At the r2SCAN meta-GGA level, AlInPAs (I2_12_12_1) (remark: doubtful: it includes the strain energy of another functional's geometry) shows a ΔE_mix vs. P-4m2 In2PAs and P-4m2 Al2PAs of 0.375 meV atom⁻¹.